Calculated properties

With HSE06, we obtain for the hydrogen interstitial in LiNbCl6 in R-3 (remark: further charges may be stable; The perfect crystal gains by a distortion that a defect or a carrier set off in another calculation, so it is probably unstable at 0 K, and these numbers are for the undistorted form) a transition level above valence band (+1/0) of 2.60 eV and a transition level below conduction band (+1/0) of 0.53 eV.

With DD-RSH-CAM, we obtain for a rhodium-for-carbon substitution in 4H-SiC in P6_3mc (site at 0 0 0.19, multiplicity 2, Wyckoff letter a) a transition level above valence band (+1/0) of 2.61 eV, a transition level below conduction band (+1/0) of 0.75 eV, a transition level above valence band (0/-1) of 2.79 eV and a transition level below conduction band (0/-1) of 0.56 eV.

Calculations on a silicon-for-aluminum substitution in Sr2GaAlSe5 in Cmc2_1 with HSE06 yield a transition level above valence band (+1/0) of 1.23 eV, a transition level below conduction band (+1/0) of 1.03 eV, a transition level above valence band (0/-1) of 1.42 eV and a transition level below conduction band (0/-1) of 0.85 eV.

Calculations on interstitial F in RhF3 in R-3c with DD-RSH-CAM yield a transition level above valence band (+1/0) of 0.37 eV, a transition level below conduction band (+1/0) of 4.64 eV, a transition level above valence band (0/-1) of 2.46 eV and a transition level below conduction band (0/-1) of 2.55 eV.